crystal & space group & functional & isochoric specific heat at 298 K [J/(g K)] \\
\hline
trigonal Tl2SnAs2S6 & P-3, trigonal & r2SCAN+rVV10 & 0.291 \\
triclinic Cs2Al2O(AsO4)2 & P-1, triclinic & r2SCAN meta-GGA & 0.441 \\
monoclinic CsNH2SO3 & P2_1/c, monoclinic & r2SCAN meta-GGA & 0.494 \\
triclinic MgH2P2O6·4H2O & P-1, triclinic & r2SCAN+rVV10 & 1.16 \\
monoclinic LaY3Se6 & P2_1/m, monoclinic & r2SCAN+rVV10 & 0.273 \\
orthorhombic Ho2SiO4Se & Pbcm, orthorhombic & r2SCAN meta-GGA & 0.300 \\
BaVS3 & Cc & r2SCAN meta-GGA & 0.397 \\
rhombohedral Sc3SnS6 & R-3, rhombohedral & r2SCAN meta-GGA & 0.508 \\
monoclinic BaCuInF7 & C2/c, monoclinic & r2SCAN meta-GGA & 0.483 \\
anhydrite II (CaSO4) & - & r2SCAN meta-GGA & 0.722 \\
tetragonal ZnFe2F6 & P4_2/mnm, tetragonal & r2SCAN+U & 0.666 \\
monoclinic Sr3W2O9 & C2/c, monoclinic & r2SCAN meta-GGA & 0.353 \\
orthorhombic ZnScCrS4 & Imma, orthorhombic & r2SCAN meta-GGA & 0.535 \\
NiFeO(PO4) & Pnma & r2SCAN+U & 0.605 \\
Nd2WO6 & P212121 & r2SCAN meta-GGA & 0.307 \\
orthorhombic Cu2ZnSiSe4 & Pmn2_1, orthorhombic & r2SCAN meta-GGA & 0.346 \\
rhombohedral ZnCN2 & R-3m, rhombohedral & r2SCAN meta-GGA & 0.641 \\
In(IO3)3 & R-3 & r2SCAN+rVV10 & 0.389 \\
triclinic MoO(SO4) & P-1, triclinic & r2SCAN+U & 0.547 \\
NaNd(SO4)2 & P-1 & r2SCAN meta-GGA & 0.553 \\
GaCrV2O6 & R3 & r2SCAN+U & 0.580 \\
TiPN3 & Amm2 & r2SCAN meta-GGA & 0.634 \\
orthorhombic K4BaV2S8 & Ibam, orthorhombic & r2SCAN+rVV10 & 0.521 \\
B3 MgTe & - & r2SCAN+rVV10 & 0.308 \\
trigonal SrAl2Ge2O8 & P-3, trigonal & r2SCAN meta-GGA & 0.546 \\
tetragonal MgTiNi2Sb2 & I-42d, tetragonal & r2SCAN meta-GGA & 0.319 \\
monoclinic AgTiF5 & C2/c, monoclinic & r2SCAN meta-GGA & 0.589 \\
MgCd2S3 & Cmc21 & r2SCAN meta-GGA & 0.395 \\
Ba(PF6)F & P-1 & r2SCAN meta-GGA & 0.557 \\
triclinic La3InCrS7 & P1, triclinic & r2SCAN meta-GGA & 0.344 \\
CuGa2AsTe2 & I-4m2 & r2SCAN+rVV10 & 0.267 \\
orthorhombic K2PdBrCl3 & Amm2, orthorhombic & r2SCAN+rVV10 & 0.448 \\